First-principles data

According to DFT-LDA, TaSnSe2S2 in Pm (superlattice with 1/1 periodicity) has an average DOS within approximately ±0.4 eV of the Fermi level of 0.330 states/eV per atom.
According to SCAN, TaMoSe2S2 in P3m1 (superlattice with 4/4 periodicity) has an average DOS within approximately ±0.4 eV of the Fermi level of 0.340 states/eV per atom.
At the WC level, PtNiGeSi in Pm shows an average DOS within approximately ±0.4 eV of the Fermi level of 0.278 states/eV per atom.
According to WC, calcite-type iron carbonate has an average DOS within approximately ±0.4 eV of the Fermi level of 0.626 states/eV per atom, a spin polarisation in the vicinity of the Fermi level of -99.99 % and a maximum local spin moment of 3.389 μB. Measurements on it find an ordered moment of 5 μB (calcite type, for Fe, neutron diffraction).